First-principles data

Mg6Ag10Ga (P-31m); r²SCAN; electron occupation of the 4d subshell per silver atom 9.9; EF-referenced center of mass of the occupied Ag 4d partial DOS -5.13 eV; electron occupation of the 4s subshell per gallium atom 1.7; EF-referenced center of mass of the occupied Ga 4s partial DOS -5.91 eV; electron occupation of the 4p subshell per gallium atom 3.2; EF-referenced center of mass of the occupied Ga 4p partial DOS -2.36 eV